Calculated properties

compound & space group & system & functional & surface energy [J/m^2] \\
\hline
BiO11Sr2V3 & P-1 & (001) surface, outermost layer O, subsurface O and SrBiO & r2SCAN & 0.4 \\
inverse spinel Ga2NiO4 & Imma & (011) surface, outermost layer half a plane of Ni2Ga, subsurface O & r2SCAN+U & 2.1 \\
CePt & Cmcm & (110) surface, outermost layer Ce, subsurface Pt & r2SCAN & 1.2 \\
NiPTi & Pnma & (100) surface, outermost layer Ti, subsurface Ni & r2SCAN & 2.3 \\